Simulation summary

Formula; Case; Method; Remark; E_B(Rh 3d5/2) (E_F = 0, calibrated to one experimental line) [eV]; Rh 3d5/2 BE shift from the substrate signal [eV]
clean Rh(111); "surface Rh atom (bonded to 9 Rh, and to C of the adsorbate; 0.1 Å above the adsorbate-free surface's top heavy atom) beside intact adsorbed hexafluoroacetylacetone (enol), coverage 1.01 per nm²"; RPBE ΔSCF on r²SCAN+rVV10 geometries; its lab check passed, but had no case like this; 306.95; -0.27